DFT results

| crystal | symmetry | case | method | result |
|---|---|---|---|---|
| SrB2S4 | Cccm | - | r2SCAN | mean Bader basin volume (Sr) 19.3 Å³; mean Bader basin volume (B) 3.8 Å³; mean Bader basin volume (S) 27.4 Å³ |
| PdU2S4 | Fdd2 | - | r2SCAN | energy above hull 0.0 meV/atom; cohesive energy 5.43 eV/atom; density 7.82 g/cm³; formation energy with spin-orbit coupling -1.591 eV/atom |
| titanium silicide (Ti5Si) | R32 | - | r2SCAN | elastic constant (C11) 180 GPa; elastic constant (C12) 102 GPa; elastic constant (C13) 88.1 GPa; elastic constant (C33) 248 GPa; elastic constant (C44) 76.5 GPa; elastic constant (C14) 26.9 GPa |
| tetragonal TiBe12 | - | - | r2SCAN | mean Bader basin volume (Ti) 10.2 Å³; mean Bader basin volume (Be) 4.5 Å³ |
| Mg8Ni2Pt | C2/m | - | r2SCAN | mean Bader basin volume (Mg) 7.3 Å³; mean Bader basin volume (Ni) 43.4 Å³; mean Bader basin volume (Pt) 49.9 Å³ |
| C3H4FeO5 | Pc | - | r2SCAN+U+rVV10 | energy above hull 160 meV/atom; density 2.27 g/cm³ |
| Ca2AgAu4Zn3 intermetallic | P-4m2 | - | r2SCAN | states at Fermi level with spin-orbit coupling 0.36 per eV per atom |
| Y8RuGa2 intermetallic | C2/m | - | r2SCAN | volume 27 Å³/atom |
| Sn2P5O15 | Pc | - | r2SCAN | net moment 0.0 μB/atom |
| Ba2Eu2Sb2O | I4/mmm | - | HSE06 | calculated least direct gap 0.28 eV |
| MgBi2 intermetallic | I4/mmm | - | r2SCAN+rVV10 | resistivity times mean free path along worst axis 29.0 ×10⁻¹⁶ Ω m² |
| NpS2I2 | C2/m | - | r2SCAN+rVV10 | hole mass (along b) 2.0 m_e; hole mass (at 2° from the normal to the ab plane) 6.3 m_e; hole mass (at 2° from a) 9.0 m_e |
| CaIrP | P213 | - | r2SCAN | calculated band gap with spin-orbit coupling 0.00 eV |
| K2FePt2O6 | C2/m | - | r2SCAN+U | volume 14 Å³/atom |
| TiNi6Al3 intermetallic | P2_1/m | - | r2SCAN | mean Bader charge (Ti) 1.41 e; mean Bader charge (Ni) -1.19 e; mean Bader charge (Al) 1.90 e |
| C22H32NiO4P2S4 | P-1 | - | r2SCAN+rVV10 | electrons per atom (filled shells, Ni 3d) 8.8; band centre from the valence band top (filled shells, Ni 3d) -0.91 eV; electrons per atom (filled shells, H 1s) 0.7; band centre from the valence band top (filled shells, H 1s) -5.80 eV; electrons per atom (filled shells, C 2p) 2.9; band centre from the valence band top (filled shells, C 2p) -5.60 eV |
| yttrium cobalt silicide (Y2Co3Si5) | Ibam | - | r2SCAN | resistivity times mean free path along worst axis 27.3 ×10⁻¹⁶ Ω m²; spin polarisation of current 13 % |
| YbPdH3 | Pm-3m | - | r2SCAN | bulk modulus 107 GPa |
| gold indium telluride (AuIn5Te8) | P-42m | - | r2SCAN+rVV10 | shear modulus 15.1 GPa; Young's modulus 38.9 GPa; Poisson ratio 0.29; density 6.14 g/cm³; hydrostatic bulk modulus 30.5 GPa; universal anisotropy index 0.98 |
| lithium cerium zirconium selenide (Li4Ce3ZrSe8) | R-3m | - | r2SCAN | energy of formation -1.8 eV/atom |
| FeRh5In4 intermetallic | P4/mmm | - | r2SCAN | shear modulus 68.3 GPa; Young's modulus 182 GPa; Poisson ratio 0.33; density 10.8 g/cm³; hydrostatic bulk modulus 179 GPa; universal anisotropy index 1.0 |
| titanium silver nitride (Ti2AgN) | R-3m | - | r2SCAN | mean interband ε2 from 800 to 2500 nm 43 |
| magnesium nickel tungsten oxide (Mg2NiWO6) | R3 | - | r2SCAN+U | elastic constant (C11) 299 GPa; elastic constant (C12) 124 GPa; elastic constant (C13) 101 GPa; elastic constant (C33) 275 GPa; elastic constant (C44) 80.4 GPa; elastic constant (C14) 10.0 GPa |
| CoGeSe | P2_1 | - | r2SCAN | elastic constant (C11) 252 GPa; elastic constant (C12) 55.9 GPa; elastic constant (C13) 63.2 GPa; elastic constant (C22) 286 GPa; elastic constant (C23) 49.2 GPa; elastic constant (C33) 247 GPa |
| francium nickel chloride (FrNiCl3) | P6_3/mmc | - | r2SCAN+U+rVV10 | field gradient Vzz (Fr) 9.53 ×10²¹ V/m²; field gradient's asymmetry (Fr) 0.00; field gradient Vzz (Ni) 0.186 ×10²¹ V/m²; field gradient's asymmetry (Ni) 0.01; quadrupole coupling size (Ni) 0.727 MHz; highest NQR line (Ni) 0.364 MHz |
| AuZnGa intermetallic | F-43m | - | r2SCAN | mean Bader charge (Au) -1.09 e; mean Bader charge (Zn) 0.52 e; mean Bader charge (Ga) 0.57 e |
| niobium tungsten silicide (Nb4WSi3) | I4/mcm | - | r2SCAN | mean Bader charge (Nb) 0.85 e; mean Bader charge (W) -0.03 e; mean Bader charge (Si) -1.12 e |
| C8H18Cl2Cu2S2 | P2_1/c | - | r2SCAN+rVV10 | nearest neighbours (C–H) 1.09 Å; nearest neighbours (C–S) 1.82 Å; nearest neighbours (Cu–S) 2.24 Å; nearest neighbours (Cu–Cl) 2.34 Å |
| francium manganese hydride (Fr3MnH6) | Fm-3m | - | r2SCAN | nearest neighbours (Mn–H) 1.76 Å; nearest neighbours (Fr–H) 2.97 Å |
| copper titanium oxide (CuTiO3) | P-1 | - | r2SCAN shifted to the HSE06 gap | refractive index at 589 nm (at 59° from a) 2.16; refractive index at 589 nm (at 18° from c) 2.35; refractive index at 589 nm (at 29° from b) 2.47 |
| In2Ga2Sn intermetallic | P4/mbm | 119Sn Mössbauer spectrum | r2SCAN | isomer shift against CaSnO3 or SnO2 (Sn) 2.75 mm/s; quadrupole splitting (Sn) -0.28 mm/s; field gradient Vzz (Sn) 3.39 ×10²¹ V/m²; field gradient's asymmetry (Sn) 0.00 |
| Fe2(C2O4)(HPO4)2·4H2O | P2_1/c | - | r2SCAN+U+rVV10 | nearest neighbours (H–O) 0.98 Å; nearest neighbours (C–O) 1.24 Å; nearest neighbours (P–O) 1.52 Å; nearest neighbours (Fe–O) 1.95 Å |